First-principles data

Task: estimate the r2SCAN meta-GGA result for the (1 0 0) surface of CuTe2 (space group Pa-3) (Te termination above Cu).
Answer: surface energy 0.18 J/m²

Q: What does r²SCAN on a learned potential's paths give for Ag migration by the vacancy mechanism in AgCu2F6 (space group C2/m) (path: the easiest)?
A: The migration barrier is 1.19 eV.

Q: What does r²SCAN+rVV10 with HSE06 band edges give for Cr on Sn's site in Ag2CdSnS4 (space group Pc) (in the growth that favours it most)?
A: The formation energy with Fermi level at valence band top (charge +2) is 1.12 eV, the formation energy with Fermi level at valence band top (charge +1) is 0.93 eV, the formation energy with Fermi level at valence band top (charge 0) is 1.22 eV, the formation energy with Fermi level at valence band top (charge -1) is 2.70 eV and the formation energy with Fermi level at valence band top (charge -2) is 5.07 eV.

Task: estimate the r²SCAN+rVV10 with HSE06 band edges result for the point defect F_Se in RbBSe3 (space group P2_1/c) (Wyck. 4e, frac. coords [0.04, 0.69, 0.86]).
Answer: unpaired electrons (charge +1) 0.00, unpaired electrons (charge 0) 1 and unpaired electrons (charge -1) 0.00

Q: What does r²SCAN+rVV10 with HSE06 band edges give for Sc vacancy in ScInS3 (space group Cmc21) (remark: further charges may be stable)?
A: The unpaired electrons (charge +3) is 0.00, the unpaired electrons (charge +1) is 0.00, the unpaired electrons (charge -1) is 0.00, the unpaired electrons (charge -2) is 1 and the unpaired electrons (charge -3) is 0.00.

Q: What does HSE06 hybrid DFT give for S on N's site in Mg3N2 (space group Ia-3) (site 8a at 0 0 0)?
A: The transition level above valence band (+1/0) is 2.72 eV and the transition level below conduction band (+1/0) is 0.03 eV.

Task: estimate the r²SCAN+rVV10 with HSE06 band edges result for Ca vacancy in Sr2CaP2 (space group Ibam) (in the growth that favours it most) (remark: further charges may be stable).
Answer: formation energy with Fermi level in mid gap 1.27 eV

Task: estimate the r²SCAN with HSE06 band edges result for Y on Sr's site in SrLaGa3O7 (space group Cmm2).
Answer: unpaired electrons (charge +1) 0.00, unpaired electrons (charge 0) 1 and unpaired electrons (charge -1) 0.00

Q: What does r2SCAN meta-GGA give for the (001) surface of NbRhP (space group Pnma) (ending in Nb over P)?
A: The work function is 4.11 eV.

Task: estimate the r2SCAN meta-GGA result for the neutral point defect V_Si in SrAg2Si2 (space group I4/mmm) (Si-rich conditions).
Answer: unrelaxed formation energy 1.52 eV and change of net moment 0.0 μB

Task: estimate the r2SCAN meta-GGA result for the (0 0 1) surface of GdFe2Si2 (space group I4/mmm) (Si termination above 2 Fe).
Answer: work function 4.45 eV

Q: What does r2SCAN meta-GGA give for the (110) surface of LaSb3O9 (space group Cmcm) (ending in half a plane of O over half a plane of Sb, half a plane of O and 2 O)?
A: The surface energy is 1.41 J/m².

Q: What does r2SCAN meta-GGA give for the (100) surface of RbLaF4 (space group Pnma) (ending in half a plane of F over F, from the bulk band edges)?
A: The ionization energy is 8.45 eV.

Q: What does r2SCAN meta-GGA give for the (0 0 1) surface of Cu3Si (space group I4/mmm) (CuSi termination above 2 Cu)?
A: The work function is 4.85 eV.

Task: estimate the r²SCAN with HSE06 band edges result for the point defect Sn_Hf in HfO2 (space group Pca2_1) (remark: further charges may be stable).
Answer: transition level above valence band (0/-2) 4.38 eV and transition level below conduction band (0/-2) 1.71 eV

Q: What does r²SCAN+rVV10 with HSE06 band edges give for the point defect Ga_Te in Sc3GaTe6 (space group Cmc2_1) (4a (0, 0.46, 0.8)) (remark: further charges may be stable)?
A: The emission width at 300 K (hole capture at charge 0) is 0.33 eV.